Compound; Space group; System; Functional; Result
Y7IrBr12; R-3; 193Ir Mössbauer spectrum; r²SCAN+rVV10; "electric quadrupole splitting at the iridium nucleus -0.19 mm/s; principal EFG component Vzz at the Ir site -1.21 ×10²¹ V/m²; asymmetry parameter η of the Ir EFG tensor 0.00"
Ta8Nb2Au; C2/m; 197Au Mössbauer spectrum; DFT-r2SCAN; "electric quadrupole splitting at the gold nucleus 2.58 mm/s; principal EFG component Vzz at the Au site 24.2 ×10²¹ V/m²; asymmetry parameter η of the Au EFG tensor 0.16"
Au1 Cl6 Pd1 Rb1; Cm, #8; 197Au Mössbauer resonance; r²SCAN+rVV10; "electric quadrupole splitting at the gold nucleus 0.55 mm/s; principal EFG component Vzz at the Au site 4.84 ×10²¹ V/m²; asymmetry parameter η of the Au EFG tensor 0.69"
ThIrIn5; P4/mmm; 193Ir Mössbauer spectrum; DFT-r2SCAN; "electric quadrupole splitting at the iridium nucleus 0.22 mm/s; principal EFG component Vzz at the Ir site 1.43 ×10²¹ V/m²; asymmetry parameter η of the Ir EFG tensor 0.00"
Al1 Au1 Hf2; P4/mmm, #123; 197Au Mössbauer resonance; DFT-r2SCAN; "electric quadrupole splitting at the gold nucleus -1.87 mm/s; principal EFG component Vzz at the Au site -17.7 ×10²¹ V/m²; asymmetry parameter η of the Au EFG tensor 0.00"
Au2 Nd1 Si2; I4/mmm, #139; 197Au Mössbauer resonance; DFT-r2SCAN; "electric quadrupole splitting at the gold nucleus -1.27 mm/s; principal EFG component Vzz at the Au site -11.9 ×10²¹ V/m²; asymmetry parameter η of the Au EFG tensor 0.00"
Zr5Fe4Ir; P4/mmm; 193Ir Mössbauer spectrum; DFT-r2SCAN; "electric quadrupole splitting at the iridium nucleus -1.99 mm/s; principal EFG component Vzz at the Ir site -12.9 ×10²¹ V/m²; asymmetry parameter η of the Ir EFG tensor 0.00"
HfIrPt; Cmcm; 193Ir Mössbauer spectrum; DFT-r2SCAN; "electric quadrupole splitting at the iridium nucleus 3.57 mm/s; principal EFG component Vzz at the Ir site 20.3 ×10²¹ V/m²; asymmetry parameter η of the Ir EFG tensor 0.96"
Ba2Ag3AuIn4; P-4m2; 197Au Mössbauer spectrum; DFT-r2SCAN; "electric quadrupole splitting at the gold nucleus 0.72 mm/s; principal EFG component Vzz at the Au site 6.82 ×10²¹ V/m²; asymmetry parameter η of the Au EFG tensor 0.00"
Au2 Ho5 Sb1; I4/mcm, #140; 197Au Mössbauer resonance; DFT-r2SCAN; "electric quadrupole splitting at the gold nucleus -1.91 mm/s; principal EFG component Vzz at the Au site -16.7 ×10²¹ V/m²; asymmetry parameter η of the Au EFG tensor 0.70"
Au4 Ba1 Ge3; P4/mmm, #123; 197Au Mössbauer resonance; DFT-r2SCAN; "electric quadrupole splitting at the gold nucleus 1.00 mm/s; principal EFG component Vzz at the Au site 9.41 ×10²¹ V/m²; asymmetry parameter η of the Au EFG tensor 0.15"
Au1 Br1 Cs3 F1; P2_1/m, #11; 197Au Mössbauer resonance; r²SCAN+rVV10; "electric quadrupole splitting at the gold nucleus -0.26 mm/s; principal EFG component Vzz at the Au site -2.42 ×10²¹ V/m²; asymmetry parameter η of the Au EFG tensor 0.14"